DFT results

According to DFT-r2SCAN, CdZn₂Mg₃S₃Se₃ (#157) has a harmonic mean of the directional hole effective masses of 0.404 m_0.